First-principles data

- amorphous gallium-zinc oxide (2:1 Ga:Zn), Zn atom (neighbours O at 1.87, 1.91, 1.94 and 2.14 Å; nearest metal Ga at 2.76 Å), quenched structure 4, no defects: r²SCAN (remark: not checked against measurements; a learned potential made the glass) Zn 1s binding energy shift in the initial-state approximation, relative to the Zn mean in the pristine film 0.33 eV
- amorphous phase of In-Ga-Zn-O with 1:2:1 cation stoichiometry, Zn atom (bonded to 3 O and 1 H; to 4 O without the defect; 2.21 Å from the defect) at interstitial H (charge -1; as H on metal; nearest metals Ga at 1.6 Å, Zn at 2.2 Å, Zn at 2.6 Å, Ga at 3.1 Å and Ga at 3.2 Å): r²SCAN (remark: not checked against measurements; a learned potential made the glass; usually not the lowest form at this charge; includes a lasting rearrangement of the glass; without the cell's charged background, about 0.2 eV higher per unit of positive charge; with the core hole its sign may differ) Zn 1s binding energy shift in the initial-state approximation, relative to the Zn mean in the pristine film 0.00 eV, initial-state contribution to the Zn 1s binding energy shift, referenced to the same atom with no defect present 0.04 eV
- amorphous indium-zinc oxide (1:3 In:Zn), Zn atom (bonded to 4 O; 2.99 Å from the defect) at two interstitial H from a split H2 (charge 0; as one H on metal and a hydroxyl; the metals nearest to either H are Zn at 1.6 Å, Zn at 2.3 Å, Zn at 2.4 Å, Zn at 2.4 Å and Zn at 2.6 Å): r²SCAN (remark: not checked against measurements; a learned potential made the glass; with the core hole its sign may differ) Zn 1s binding energy shift in the initial-state approximation, relative to the Zn mean in the pristine film -0.14 eV, initial-state contribution to the Zn 1s binding energy shift, referenced to the same atom with no defect present -0.01 eV
- amorphous phase of In-Ga-Zn-O with 2:1:3 cation stoichiometry, Zn atom (neighbours O at 1.94, 2.01 and 2.03 Å; H at 1.55 Å; nearest metal In at 2.91 Å; 1.55 Å from the defect) at interstitial H (charge -1; as H on metal; nearest metals Zn at 1.5 Å, Zn at 1.8 Å, Zn at 1.9 Å, Zn at 2.9 Å and Zn at 3.4 Å): r²SCAN (remark: not checked against measurements; a learned potential made the glass; usually not the lowest form at this charge; includes a lasting rearrangement of the glass; without the cell's charged background, about 0.2 eV higher per unit of positive charge; with the core hole its sign may differ) Zn 1s binding energy shift in the initial-state approximation, relative to the Zn mean in the pristine film 0.50 eV, initial-state contribution to the Zn 1s binding energy shift, referenced to the same atom with no defect present 0.73 eV
- amorphous gallium-zinc oxide (1:1 Ga:Zn), Zn atom (bonded to 4 O; 3.57 Å from the defect) at an O vacancy holding one H (charge +1; as H on metal; the missing O was bonded to 2 Ga and 2 Zn; nearest metals Ga at 1.8 Å, Ga at 2.1 Å, Zn at 2.4 Å, Zn at 2.4 Å and Zn at 3.5 Å): r²SCAN (remark: not checked against measurements; a learned potential made the glass; without the cell's charged background, about 0.2 eV higher per unit of positive charge; with the core hole its sign may differ) Zn 1s binding energy shift in the initial-state approximation, relative to the Zn mean in the pristine film -0.23 eV, initial-state contribution to the Zn 1s binding energy shift, referenced to the same atom with no defect present -0.12 eV
- amorphous phase of In-Ga-Zn-O with 5:1:6 cation stoichiometry, Zn atom (bonded to 4 O; to 5 O without the defect; 2.55 Å from the defect) at an O vacancy (charge +2; the missing O was bonded to 2 In and 2 Zn; nearest metals Zn at 2.2 Å, In at 2.2 Å, Zn at 2.6 Å, In at 2.6 Å and Ga at 3.3 Å): r²SCAN (remark: not checked against measurements; a learned potential made the glass; without the cell's charged background, about 0.2 eV higher per unit of positive charge; with the core hole its sign may differ) Zn 1s binding energy shift in the initial-state approximation, relative to the Zn mean in the pristine film 0.21 eV, initial-state contribution to the Zn 1s binding energy shift, referenced to the same atom with no defect present 0.18 eV
- amorphous indium-zinc oxide (1:5 In:Zn), Zn atom (bonded to 4 O; 3.18 Å from the defect) at interstitial H (charge -1; as H on metal; nearest metals Zn at 1.7 Å, In at 1.9 Å, Zn at 2.7 Å, Zn at 2.8 Å and Zn at 3.0 Å): r²SCAN (remark: not checked against measurements; a learned potential made the glass; usually not the lowest form at this charge; includes a lasting rearrangement of the glass; without the cell's charged background, about 0.2 eV higher per unit of positive charge; with the core hole its sign may differ) Zn 1s binding energy shift in the initial-state approximation, relative to the Zn mean in the pristine film 0.14 eV, initial-state contribution to the Zn 1s binding energy shift, referenced to the same atom with no defect present 0.06 eV
- amorphous gallium-zinc oxide (1:2 Ga:Zn), Zn atom (bonded to 4 O; to 5 O without the defect; 2.26 Å from the defect) at an O vacancy (charge +2; the missing O was bonded to 1 Ga and 3 Zn; nearest metals Ga at 1.8 Å, Zn at 2.2 Å, Zn at 2.3 Å, Zn at 2.3 Å and Zn at 3.1 Å): r²SCAN (remark: not checked against measurements; a learned potential made the glass; without the cell's charged background, about 0.2 eV higher per unit of positive charge; with the core hole its sign may differ) Zn 1s binding energy shift in the initial-state approximation, relative to the Zn mean in the pristine film 0.71 eV, initial-state contribution to the Zn 1s binding energy shift, referenced to the same atom with no defect present 0.88 eV
- amorphous phase of In-Ga-Zn-O with 4:1:1 cation stoichiometry, Zn atom (bonded to 4 O; 3.82 Å from the defect) at an O vacancy holding two H (charge +2; as one H on metal and a hydroxyl; the missing O was bonded to 3 In and 1 Zn; nearest metals In at 2.1 Å, In at 2.3 Å, Zn at 2.3 Å, In at 2.6 Å and Ga at 3.3 Å): r²SCAN (remark: not checked against measurements; a learned potential made the glass; without the cell's charged background, about 0.2 eV higher per unit of positive charge; with the core hole its sign may differ) Zn 1s binding energy shift in the initial-state approximation, relative to the Zn mean in the pristine film 0.47 eV, initial-state contribution to the Zn 1s binding energy shift, referenced to the same atom with no defect present 0.48 eV
- amorphous phase of In-Ga-Zn-O with 5:1:3 cation stoichiometry, Zn atom (neighbours O at 1.88, 1.97, 1.98 and 1.99 Å; nearest metal Zn at 3.03 Å), quenched structure 5, no defects: r²SCAN (remark: not checked against measurements; a learned potential made the glass) Zn 1s binding energy shift in the initial-state approximation, relative to the Zn mean in the pristine film -0.07 eV
- amorphous phase of In-Ga-Zn-O with 1:3:6 cation stoichiometry, Zn atom (bonded to 4 O; 3.69 Å from the defect) at interstitial H (charge -1; as a hydroxyl; nearest metals Zn at 2.6 Å, Zn at 2.7 Å, Zn at 2.9 Å, Ga at 3.0 Å and In at 3.2 Å): r²SCAN (remark: not checked against measurements; a learned potential made the glass; it may ionize in a larger cell; metals trap two of the electrons, and in HSE06 such forms are almost never as stable as charge +1; without the cell's charged background, about 0.2 eV higher per unit of positive charge; with the core hole its sign may differ) Zn 1s binding energy shift in the initial-state approximation, relative to the Zn mean in the pristine film -0.42 eV, initial-state contribution to the Zn 1s binding energy shift, referenced to the same atom with no defect present 0.00 eV
- amorphous phase of In-Ga-Zn-O with 2:3:1 cation stoichiometry, Zn atom (bonded to 4 O; to 5 O without the defect; 3.92 Å from the defect) at interstitial H (charge -1; as H on metal; nearest metals Ga at 1.9 Å, In at 1.9 Å, Ga at 3.0 Å, Ga at 3.2 Å and Ga at 3.3 Å): r²SCAN (remark: not checked against measurements; a learned potential made the glass; usually not the lowest form at this charge; without the cell's charged background, about 0.2 eV higher per unit of positive charge; with the core hole its sign may differ) Zn 1s binding energy shift in the initial-state approximation, relative to the Zn mean in the pristine film 0.16 eV, initial-state contribution to the Zn 1s binding energy shift, referenced to the same atom with no defect present -0.02 eV
- amorphous indium-zinc oxide (2:1 In:Zn), Zn atom (bonded to 5 O; 3.45 Å from the defect) at interstitial H (charge -1; as a hydroxyl; nearest metals In at 2.4 Å, In at 2.5 Å, In at 2.6 Å, Zn at 2.6 Å and In at 2.9 Å): r²SCAN (remark: not checked against measurements; a learned potential made the glass; the structure isn't a minimum in HSE06; it may ionize in a larger cell; metals trap two of the electrons, and in HSE06 such forms are almost never as stable as charge +1; includes a lasting rearrangement of the glass; without the cell's charged background, about 0.2 eV higher per unit of positive charge; with the core hole its sign may differ) Zn 1s binding energy shift in the initial-state approximation, relative to the Zn mean in the pristine film -0.50 eV, initial-state contribution to the Zn 1s binding energy shift, referenced to the same atom with no defect present 0.13 eV
- amorphous indium-zinc oxide (1:2 In:Zn), Zn atom (bonded to 4 O; 3.16 Å from the defect) at an O vacancy (charge +2; the missing O was bonded to 2 In and 2 Zn; nearest metals Zn at 2.3 Å, Zn at 2.3 Å, In at 2.7 Å, In at 3.0 Å and Zn at 3.0 Å): r²SCAN (remark: not checked against measurements; a learned potential made the glass; without the cell's charged background, about 0.2 eV higher per unit of positive charge; with the core hole its sign may differ) Zn 1s binding energy shift in the initial-state approximation, relative to the Zn mean in the pristine film 0.02 eV, initial-state contribution to the Zn 1s binding energy shift, referenced to the same atom with no defect present -0.28 eV
- amorphous indium-zinc oxide (1:1 In:Zn), Zn atom (bonded to 4 O; 2.74 Å from the defect) at an O vacancy (charge +2; the missing O was bonded to 2 In and 2 Zn; nearest metals Zn at 2.4 Å, In at 2.5 Å, Zn at 2.7 Å, In at 2.8 Å and Zn at 2.9 Å): r²SCAN (remark: not checked against measurements; a learned potential made the glass; without the cell's charged background, about 0.2 eV higher per unit of positive charge; with the core hole its sign may differ) Zn 1s binding energy shift in the initial-state approximation, relative to the Zn mean in the pristine film 0.22 eV, initial-state contribution to the Zn 1s binding energy shift, referenced to the same atom with no defect present 0.36 eV